{"compound": "Be2Pt2La", "space_group": "I4/mmm, #139", "system": "without spin polarization", "method": "r²SCAN", "calculated band gap [eV]": 0.00}
{"compound": "τ-MnAl", "space_group": "P4/mmm", "system": "(101) surface", "method": "r²SCAN", "specific surface energy [J/m²]": 1.61}
{"compound": "SiTeS", "space_group": "P21/c, #14", "system": "Co interstitial defect", "method": "the study of a defect (r²SCAN+rVV10, against HSE06's band edges)", "mid-gap defect formation energy in the most favourable chemical-potential limit [eV]": 1.80, "midgap interstitial formation energy E_form relative to the elemental phase [eV]": 1.04}
{"compound": "thiogallate-type cadmium thioaluminate", "system": "(100) facet", "method": "r²SCAN", "IP [eV]": 6.63}